[ωB97M-V//ωB97X-D3(BJ)] gaseous FeF(CO)2⁻, triplet, anion of: dicarbonylfluoroiron (remark: the singlet is spin-contaminated, so the true gap may differ much; spin-contaminated): ΔE_elec(singlet − triplet) = 0.54 eV